DFT results

r2SCAN run on Ca2Ni2Ir [C2/c] finished: reflectance (450 nm) = 48 %, reflectance (550 nm) = 50 %, reflectance (633 nm) = 53 %, reflectance (650 nm) = 54 %
r2SCAN run on ScCo3B2 [P6/mmm] finished: field gradient Vzz (Sc) = 2.43 ×10²¹ V/m², field gradient's asymmetry (Sc) = 0.00, quadrupole coupling size (Sc) = 12.9 MHz, highest NQR line (Sc) = 2.77 MHz, field gradient Vzz (Co) = 4.32 ×10²¹ V/m², field gradient's asymmetry (Co) = 0.39